According to r²SCAN, ZnK₃B₅O₁₀ (P2₁/c, #14) has a K 3p electron count per atom (filled states) of 6.0, an occupied K 3p band center relative to the valence band maximum of -11.26 eV, a Zn 3d electron count per atom (filled states) of 9.9, an occupied Zn 3d band center relative to the valence band maximum of -3.66 eV, a B 2p electron count per atom (filled states) of 1.1 and an occupied B 2p band center relative to the valence band maximum of -4.74 eV. At the r²SCAN+rVV10 level, Sr8As2P3 (Cmmm) shows an As 4s electron count per atom (filled states) of 1.8, a normalized first moment of the occupied As 4s projected density of states about EF of -10.54 eV, an As 4p electron count per atom (filled states) of 4.9, a normalized first moment of the occupied As 4p projected density of states about EF of -2.50 eV, a P 3p electron count per atom (filled states) of 4.9 and a normalized first moment of the occupied P 3p projected density of states about EF of -2.40 eV. According to r²SCAN, SnIn₄ (C2/m, #12) has a Sn 5p electron count per atom (filled states) of 2.3 and a normalized first moment of the occupied Sn 5p projected density of states about EF of -3.19 eV. According to r²SCAN+rVV10, Cu₂TlRbSe₂ (Cmcm, #63) has a Rb 4p electron count per atom (filled states) of 6.0, an occupied Rb 4p band center relative to the valence band maximum of -10.94 eV, a Tl 6s electron count per atom (filled states) of 1.9, an occupied Tl 6s band center relative to the valence band maximum of -5.07 eV, a Tl 6p electron count per atom (filled states) of 1.2 and a Cu 3d electron count per atom (filled states) of 9.7.